First-principles data

## titanium monosilicide (#62), Ga impurity, Δμi ≤ 0 and vacancy E_f ≥ 0 as the only bounds on the rich limits, no limits from other compounds
PBEsol on r2SCAN geometries results
remark: not checked against measurements
equilibrium activation energy of diffusion as an interstitial, from its most stable site (Ti-rich): 7.03 eV
equilibrium activation energy of diffusion as an interstitial, from its most stable site (Si-rich): 5.33 eV

## amorphous indium gallium zinc oxide with an atomic ratio of In:Ga:Zn = 3:1:2, In atom (with a share of the trapped electrons; neighbours O at 2.15, 2.16, 2.22 and 2.22 Å; nearest metal In at 2.73 Å; 2.15 Å from the defect) at an O vacancy holding one H (charge -1; as H on metal; the missing O was bonded to 3 In and 1 Ga; nearest metals In at 2.0 Å, Ga at 2.1 Å, In at 2.2 Å, In at 2.2 Å and Zn at 3.3 Å)
HSE06 ΔSCF on r2SCAN geometries results
remark: not checked against measurements; a learned potential made the glass; it may ionize in a larger cell; metals trap two of the electrons, and in HSE06 such forms are almost never as stable as charge +1; without the cell's charged background, about 0.2 eV higher per unit of positive charge
core-level In 3d binding-energy shift (relative to its element's mean in the defect-free film): -0.52 eV

## α-cristobalite SiO2(101) with 4.9 single silanols per nm², etch step (*O)3SiF + HF(g) + HF(g) → (*O)2SiF2 + *OH + HF(g) (HF breaking the Si-O back bond, with a second HF as the proton's relay), 1.63 nm² cell
ωB97M-V//r2SCAN+rVV10 with a CCSD(T) cluster correction results
remark: r2SCAN+rVV10 missed its lab check on barriers
activation barrier (from the adsorbed state): 1.67 eV
transition-state energy (relative to the separated reactants): 0.55 eV
reverse barrier (from the adsorbed products): 0.72 eV

## Rh(EtCp)(chd) adsorbed on Rh(211) precovered with 7.3 CO per nm², 1.78 nm² cell, chd: 1,3-cyclohexadiene
RPBE//rev-vdW-DF2 results
remark: the same calculation in rev-vdW-DF2 missed its lab check on clean surfaces; an adsorbate's ring lies on the surface, and has nearly left its metal; it binds differently on the clean surface
change in adsorption energy from the clean surface (positive if weaker): 1.41 eV

## interstitial C in a stack of amorphous Al2O3 between Ru(0001) electrodes, 1.1 Å from the electrode's outer plane at interface 1, 10.5×10¹³ per cm²
LAK results
remark: one site in one model; not checked against measurements
formation energy at the electrode's Fermi level (against graphite): 0.60 eV

## HF2⁻-mediated Ge–Si bond breaking with NH4⁺ participation in the SiGe model compound Ge(OH)3-SiH3 in water, reactants plus 3 explicit H2O, preformed etchant complex conc. 1 M, associative mechanism, alt. to lowest path found
ωB97M-V/C-PCM//B3LYP-D4 results
remark: this method missed its lab check; ωB97M-V's barriers for Ge and SiGe are far above those from measured etch rates
Gibbs energy barrier at 25 °C (largest rise from the reactants or any minimum reached first): 169.7 kJ/mol

## formation of RuH(dmbd)Br(CO)2 by gas-phase oxidative addition of HBr to Ru(dmbd)(CO)2, dmbd: 2,3-dimethylbutadiene
ωB97M-V//ωB97X-D3(BJ) results
remark: this method missed its lab check on transition metals' reaction enthalpies; the path may end in a higher isomer of the product
reaction enthalpy at 298 K: -115.5 kJ/mol
Gibbs energy of reaction at 100 °C and 1 bar: -57.3 kJ/mol
Gibbs energy of reaction at 200 °C and 1 bar: -41.7 kJ/mol
Gibbs energy of reaction at 300 °C and 1 bar: -26.2 kJ/mol
Gibbs energy of reaction at 400 °C and 1 bar: -10.9 kJ/mol

## scission of the In-O linkage in In(OH)2(H2O)-OZn(OH)(H2O)2, a cluster model for an oxide containing In, Ga, Zn or Sn such as IGZO or ITO, by HCl in water, 1 M pre-complexed etchant, +3 explicit H2O, new metal-ligand bond forms first
ωB97M-V/C-PCM//B3LYP-D4 results
remark: this method missed its lab check; the metal has fewer neighbors than in many solids, so may react far more easily than its film; the metal may hold too few waters; ωB97M-V's barriers on metals are below measured ones; forms with a further bridge, which can be much lower, were left out
log10 of the Eyring rate per bond in s⁻¹ (25 °C, 1 mol/L of preassociated etchant): 7.1

## amorphous InZnO_x (In/Zn = 1/5), Zn atom (bonded to 4 O; 2.49 Å from the defect) at interstitial H (charge -1; as a hydroxyl; nearest metals Zn at 2.0 Å, Zn at 2.3 Å, Zn at 2.5 Å, Zn at 2.5 Å and Zn at 2.8 Å)
HSE06 on r2SCAN geometries results
remark: such values missed their lab check; a learned potential made the glass; it may ionize in a larger cell; metals trap two of the electrons, and in HSE06 such forms are almost never as stable as charge +1
quadrupole coupling C_Q of ⁶⁷Zn: 21.9 MHz

## the reaction Mo(CH2CHCH2)Cp(CO)2* → Mo(CH2CHCH2)Cp(CO)* + CO* on Mo(110) precovered with 4.6 NH per nm², 1.75 nm² cell
rev-vdW-DF2 results
remark: the barrier may be too high, as the path starts above the reactants' lowest state
Mo-C distance in the transition state (breaking bond): 2.61 Å
magnitude of the transition state's imaginary frequency (rigid slab): 51 cm-1
net Bader charge on the adsorbate in the transition state: -2.81 e
zero-point correction to the forward barrier: -0.01 eV

## MoCl5* → MoCl4* + Cl* on Si-terminated Mo3Si(110) with 7.4 Cl nm⁻² preadsorbed, cell cross-section 1.35 nm^2
RPBE//rev-vdW-DF2 results
remark: the layer rearranges into a higher form than its reference, and a lower one may exist; it binds differently on the clean surface
energy of the transition state less that on the clean surface, both relative to the gas: 5.03 eV

## InGaZnO4 (amorphous, surface OH: 6.9 nm⁻²), band of the bend of OH bonded to Ga and Hf (the higher in wavenumber of 2 such; one mode per cell) at the reacting site after the step O-HfCl3* + H2O → O-HfCl2(OH)* + HCl (earlier: HfCl4 binds at O-H and loses Cl as HCl), supercell cross-section 1.2 nm²
r2SCAN+rVV10 results
remark: not checked against measurements; one small patch, and a learned potential made the glass; other bonds also changed, which the equation doesn't show; the product may have lower forms
infrared intensity (per cell, field normal to the surface): 46 km/mol